First-principles data

| Crystal | Space group | System | Method | Result |
|---|---|---|---|---|
| tricalcium silicate | P6₃mc, hexagonal | - | Boltzmann equation in r2SCAN | wave-like tunneling fraction of the lattice thermal conductivity at 300 K from the Boltzmann transport equation with r2SCAN 11.49 %; ratio of κL in the most conductive direction to that in the least conductive at 300 K (Boltzmann transport, r²SCAN) 1.01; κ_lat along the lowest-conductivity axis (T = 300 K, BTE, r²SCAN) 3.54 W/(m K); r2SCAN average phonon linewidth-to-frequency ratio at 300 K 2.5 %; average κL at 300 K (BTE, r2SCAN) 3.55 W/(m K) |
| V2N | Pnnm | - | r2SCAN | net magnetic moment μ 0.00 μ_B/atom |
| Ca2Ga3Ge | P3m1 | - | r2SCAN | net magnetic moment μ 0.00 μ_B/atom |
| Cu₂ZnGeTe₂S₂ | Pmn2₁, orthorhombic | - | r2SCAN | calculated bandgap 0.73 eV |
| VTe₄ | P4/mcc, tetragonal | - | r2SCAN+rVV10, quasi-harmonic to first order | mean linear CTE (300–1000 K, r2SCAN) 13.3 ppm/K; thermal pressure coefficient αK_T at 300 K calculated with r²SCAN 1.36 MPa/K; r2SCAN mean Grüneisen constant at 300 K including London dispersion 1.001; r²SCAN orientation-averaged coefficient of linear thermal expansion at 300 K 13.0 ppm/K |
| FeV₂O₆ | C2/m, monoclinic | - | HSE06, on the structure from r2SCAN+U | electronic contribution to the relative permittivity at the HSE06 level 5.08 |
| KBa₂O | Cmme, orthorhombic | - | r2SCAN+rVV10 | V/N 55.5 Å³/atom |
| chalcopyrite zinc tin phosphide | - | - | r2SCAN | G 44 GPa; Young's modulus (Y) 109 GPa |
| normal spinel magnesium aluminate | - | temperature: 300, grain: 20, mass of: Mg, mass: 109.8 | Boltzmann equation in r2SCAN, with Mg's mass set to 109.8 | relative coherence contribution to the lattice thermal conductivity at 300 K (BTE, r2SCAN, one element's mass changed) 4.00 %; Γ_4ph/Γ_total of heat-carrying phonons at 300 K (r2SCAN, BTE, mass of one element changed) 2.0 %; phonon MFP at 50% κL accumulation at 300 K from the r2SCAN BTE with the atomic mass of one element modified 112.8 nm; lattice thermal conductivity along the a axis at 300 K from the Boltzmann transport equation in r2SCAN with the atomic mass of one element changed 26.91 W/(m K); κl,b (300 K, BTE, r2SCAN, mass substitution on one element) 26.91 W/(m K); phonon thermal conductivity in the c direction at 300 K from the BTE with r2SCAN force constants and one element assigned a different mass 26.91 W/(m K) |
| KScSi₂O₆ | C2/c, monoclinic | - | HSE06 | κL along a at 300 K (HSE06, BTE) 6.64 W/(m K); lattice contribution to the thermal conductivity along b at 300 K (Boltzmann transport, HSE06 hybrid functional) 6.04 W/(m K); lattice thermal conductivity along the c axis at 300 K (BTE, HSE06) 9.11 W/(m K); MFP below which phonons contribute 50% of κ_lat at 300 K (HSE06, BTE) 29.4 nm; isotropic average of κl at 300 K in the absence of isotopic disorder (HSE06 Boltzmann transport calculation) 7.35 W/(m K); four-phonon scattering fraction for heat-carrying phonons at 300 K (BTE, HSE06) 7.0 % |
| NaLi₂Ag₂ | P4/mmm, tetragonal | - | r2SCAN | V/N 21.5 Å³/atom |
| Ti₄Mn₂Si₅ | Ibam, orthorhombic | - | r2SCAN, with independent particles | thin-film extinction coefficient (k) at λ = 365 nm 2.26; real part of the film's complex refractive index at 365 nm 2.75 |
| Mn₃Fe₂SiC | Cmcm, orthorhombic | - | r2SCAN | calculated bandgap 0.00 eV |
| Li₃CaGa₂ | C2/m, monoclinic | - | r2SCAN | G 21 GPa; Young's modulus (Y) 53 GPa |
| AgInGeS₄ | I4̄, tetragonal | - | r2SCAN+rVV10 | bulk elastic modulus 40 GPa |
| ordered Mg₀.₇₅Zn₀.₂₅Te | P4̄3m, cubic | - | r2SCAN+rVV10 with independent particles and G0W0's gap | Abbe number Vd 15.7; difference in optical absorption threshold between polarizations 0.00 eV; ion-clamped dielectric constant within the independent-particle approximation (IPA) 5.14; maximum theoretical power conversion efficiency (PCE) of a solar absorber layer 30 nm thick 0.2 %; optical absorption coefficient α at 589 nm 0.00 per μm |